Computed values

Calculations on Y2Pd4GaSi3 (P-4m2) with r²SCAN yield a plasma frequency of 4.87 eV, a r.m.s. Fermi speed of 5.84 ×10⁵ m/s, a ρ·λ of 12.8 ×10⁻¹⁶ Ω m², a lowest plasma frequency ωp of 3.58 eV, a maximum Drude plasma frequency of 5.40 eV and a ρλ product along the best axis of 10.4 ×10⁻¹⁶ Ω m².
Calculations on Ti2Mn (I4/mmm) with r²SCAN yield a plasma frequency of 3.59 eV, a r.m.s. Fermi speed of 3.25 ×10⁵ m/s, a ρ·λ of 14.0 ×10⁻¹⁶ Ω m², a lowest plasma frequency ωp of 3.34 eV, a maximum Drude plasma frequency of 3.71 eV and a ρλ product along the best axis of 13.2 ×10⁻¹⁶ Ω m².
With r²SCAN, we obtain for Nb3Mn3C (I4_1md) a plasma frequency of 1.48 eV, a r.m.s. Fermi speed of 1.60 ×10⁵ m/s, a ρ·λ of 40.6 ×10⁻¹⁶ Ω m², a lowest plasma frequency ωp of 1.18 eV, a maximum Drude plasma frequency of 1.60 eV and a ρλ product along the best axis of 35.2 ×10⁻¹⁶ Ω m².
With r²SCAN, we obtain for SrAgSn (Pnma) a plasma frequency of 3.30 eV, a r.m.s. Fermi speed of 4.56 ×10⁵ m/s, a ρ·λ of 22.1 ×10⁻¹⁶ Ω m², a lowest plasma frequency ωp of 2.50 eV, a maximum Drude plasma frequency of 4.07 eV and a ρλ product along the best axis of 14.5 ×10⁻¹⁶ Ω m².
With r²SCAN, we obtain for Ta4Mn3Co (Pmmm) a plasma frequency of 4.06 eV, a r.m.s. Fermi speed of 5.58 ×10⁵ m/s, a ρ·λ of 17.4 ×10⁻¹⁶ Ω m², a lowest plasma frequency ωp of 3.69 eV, a maximum Drude plasma frequency of 4.26 eV and a ρλ product along the best axis of 15.7 ×10⁻¹⁶ Ω m².
With r²SCAN, we obtain for SrPtAgAl5 (Imm2) a plasma frequency of 5.13 eV, a r.m.s. Fermi speed of 8.72 ×10⁵ m/s, a ρ·λ of 17.0 ×10⁻¹⁶ Ω m², a lowest plasma frequency ωp of 4.77 eV, a maximum Drude plasma frequency of 5.61 eV and a ρλ product along the best axis of 14.6 ×10⁻¹⁶ Ω m².
With r²SCAN, we obtain for CaPt2Zn4 (P4_2/mnm) a plasma frequency of 5.88 eV, a r.m.s. Fermi speed of 9.04 ×10⁵ m/s, a ρ·λ of 13.4 ×10⁻¹⁶ Ω m², a lowest plasma frequency ωp of 5.30 eV, a maximum Drude plasma frequency of 6.90 eV and a ρλ product along the best axis of 9.73 ×10⁻¹⁶ Ω m².
Calculations on ZrTa3Ru4 (Pmmm) with r²SCAN yield a plasma frequency of 4.48 eV, a r.m.s. Fermi speed of 4.16 ×10⁵ m/s, a ρ·λ of 11.2 ×10⁻¹⁶ Ω m², a lowest plasma frequency ωp of 3.80 eV, a maximum Drude plasma frequency of 4.97 eV and a ρλ product along the best axis of 9.61 ×10⁻¹⁶ Ω m².
Calculations on NaTi3Bi5 (P6/mmm) with r2SCAN+rVV10 yield a plasma frequency of 3.75 eV, a r.m.s. Fermi speed of 5.99 ×10⁵ m/s, a ρ·λ of 22.0 ×10⁻¹⁶ Ω m², a lowest plasma frequency ωp of 1.46 eV, a maximum Drude plasma frequency of 4.48 eV and a ρλ product along the best axis of 15.6 ×10⁻¹⁶ Ω m².
Calculations on CuAlOSe (P4/nmm) with r²SCAN yield a plasma frequency of 2.00 eV, a r.m.s. Fermi speed of 2.93 ×10⁵ m/s, a ρ·λ of 40.2 ×10⁻¹⁶ Ω m², a lowest plasma frequency ωp of 1.00 eV, a maximum Drude plasma frequency of 2.34 eV and a ρλ product along the best axis of 30.0 ×10⁻¹⁶ Ω m².
Calculations on Zr5SnSi2 (I4/mcm) with r²SCAN yield a plasma frequency of 2.24 eV, a r.m.s. Fermi speed of 2.28 ×10⁵ m/s, a ρ·λ of 24.0 ×10⁻¹⁶ Ω m², a lowest plasma frequency ωp of 2.17 eV, a maximum Drude plasma frequency of 2.36 eV and a ρλ product along the best axis of 20.4 ×10⁻¹⁶ Ω m².
With r²SCAN, we obtain for Sc2ZrZn8 (Immm) a plasma frequency of 3.56 eV, a r.m.s. Fermi speed of 3.94 ×10⁵ m/s, a ρ·λ of 16.8 ×10⁻¹⁶ Ω m², a lowest plasma frequency ωp of 2.87 eV, a maximum Drude plasma frequency of 4.04 eV and a ρλ product along the best axis of 13.4 ×10⁻¹⁶ Ω m².
Calculations on Y2AuGa3 (Cm) with r²SCAN yield a plasma frequency of 3.37 eV, a r.m.s. Fermi speed of 4.38 ×10⁵ m/s, a ρ·λ of 21.5 ×10⁻¹⁶ Ω m², a lowest plasma frequency ωp of 3.09 eV, a maximum Drude plasma frequency of 3.70 eV and a ρλ product along the best axis of 18.2 ×10⁻¹⁶ Ω m².
With r²SCAN, we obtain for Nb12Sn3Bi (Pmmm) a plasma frequency of 2.79 eV, a r.m.s. Fermi speed of 2.06 ×10⁵ m/s, a ρ·λ of 14.9 ×10⁻¹⁶ Ω m², a lowest plasma frequency ωp of 2.71 eV, a maximum Drude plasma frequency of 2.84 eV and a ρλ product along the best axis of 14.4 ×10⁻¹⁶ Ω m².
Calculations on Ti2AuZn (P4/mmm) with r²SCAN yield a plasma frequency of 4.89 eV, a r.m.s. Fermi speed of 5.02 ×10⁵ m/s, a ρ·λ of 10.9 ×10⁻¹⁶ Ω m², a lowest plasma frequency ωp of 4.26 eV, a maximum Drude plasma frequency of 5.18 eV and a ρλ product along the best axis of 9.52 ×10⁻¹⁶ Ω m².
With r2SCAN+rVV10, we obtain for KPdSb2 (R3m) a plasma frequency of 3.51 eV, a r.m.s. Fermi speed of 7.04 ×10⁵ m/s, a ρ·λ of 28.5 ×10⁻¹⁶ Ω m², a lowest plasma frequency ωp of 1.16 eV, a maximum Drude plasma frequency of 4.22 eV and a ρλ product along the best axis of 19.8 ×10⁻¹⁶ Ω m².